{"formula": "OH/H-terminated Si(100)-(2×1) (one of each per dimer, all OH on the same side of the dimer row)", "case": "band of the rock of CH2 bonded to C and N (mixed with the rock of CH3 bonded to C; the lower in wavenumber of 2 such; 3 modes per cell) at the reacting site after the step O-H* + Hf(NEtMe)4 → O-Hf(NEtMe)3* + HNEtMe, cell area 1.2 nm²", "xc": "rev-vdW-DF2", "remark": "not checked against measurements; the product may have lower forms", "infrared intensity (per cell, field normal to the surface) [km/mol]": 2.9}